DFT results

According to PBEsol on HSE06 geometries, substitutional Pt paired with substitutional S (PtSi–SSi) in silicon (charge 0, spin 1, about C3v symmetry, nucleus: Si with 4 Si at 2.36 Å, 5.94 Å from the atom with the most spin, mean of 6 alike) (remark: the ground state is unsure; a mean over unlike nuclei or directions; not a gapped ground state in this method; sensitive to the k-mesh) has a net spin on the atom (in its Voronoi cell) of 0.022 electrons.
According to r²SCAN on HSE06 geometries, Mo on Si's site in 3C-SiC (space group F-43m) (3C polytype, charge 0, spin 1, about Td symmetry, nucleus: Si with 4 C at 1.88 to 1.89 Å, 5.34 Å from the atom with the most spin, mean of 12 alike) has a net spin on the atom (in its Voronoi cell) of 0.001 electrons.
According to DD-PBE0 on HSE06 geometries, Mg on Hf's site next to Sn on Hf's site in monoclinic HfO2 (space group P21/c) (charge -1, spin 1/2, about C1 symmetry, nucleus: Hf with 7 O at 2.03 to 2.21 Å, 2.17 Å from the atom with the most spin) (remark: this charge is never the stable one) has a net spin on the atom (in its Voronoi cell) of -0.012 electrons.
At the r²SCAN on HSE06 geometries level, C replacing O paired with Sc replacing Hf (CO–ScHf) in HZO (space group Pc, #7) (polar orthorhombic phase, Hf and Zr in alternate (001) planes, charge +2, spin 1/2, on the O site with 1 Hf and 2 Zr at a mean 2.11 Å, about C1 symmetry, nucleus: Sc with 6 O at 2.04 to 2.17 Å and 1 C at 2.26 Å, part of the defect, 2.26 Å from the atom with the most spin) shows a net spin on the atom (in its Voronoi cell) of 0.083 electrons.
According to DD-PBE0 on HSE06 geometries, Mn on Zr's site in monoclinic ZrO2 (space group P21/c) (charge 0, spin 3/2, about C1 symmetry, nucleus: Mn with 6 O at 1.84 to 2.16 Å, part of the defect and with the most spin) has a net spin on the atom (in its Voronoi cell) of 3.034 electrons.